molybdenum (110) surface with an ordered (2×1) oxygen adlayer in three-fold hollows at half-monolayer coverage, reaction H2 → H* + H* (with one H going to the surface's O), at a gas pressure of 10 Pa, in a 1.12 nm² simulation cell
functional: transition-state theory on rev-vdW-DF2//r2SCAN+rVV10
remark: r2SCAN+rVV10 missed its lab check on barriers; the product can fall back, so it assumes a further step that takes 1 s; with estimated vibrations
log10 of the net rate per site in s⁻¹, ignoring competing reactions (150 °C): -9.1
log10 of the net rate per site in s⁻¹, ignoring competing reactions (250 °C): -9.4
log10 of the net rate per site in s⁻¹, ignoring competing reactions (350 °C): -9.6
log10 of the net rate per site in s⁻¹, ignoring competing reactions (450 °C): -9.8

bare Ir(111), Xe atom (bonded to Ir of the surface) of reacted XeF2 (split into Xe (on Ir) and 2 × F (on Ir)), coverage 0.98 per nm²
functional: RPBE ΔSCF on r2SCAN+rVV10 geometries
remark: its lab check passed, but had no case like this; other products may be lower
core-level Xe 3d5/2 binding energy (from the Fermi level, calibrated to one measured line): 669.16 eV